Calculated properties

Crystal & Case & Method & Remark & Lattice thermal conductivity κ_L at 200 K [W m-1 K-1] & Lattice thermal conductivity κ_L at 400 K [W m-1 K-1] & Lattice thermal conductivity κ_L at 600 K [W m-1 K-1] \\
\hline
Ge-I & B at an interstitial site, charge -1, defect conc. 1E20 cm-3, w/o free-carrier scattering & HSE06 (partly with r2SCAN force constants) + T-matrix and Boltzmann transport & the same calculation in r2SCAN missed its lab check on dopants that give free carriers; rough, as its electronic state depends on the k-points & 41.9 & 25.5 & 18.8 \\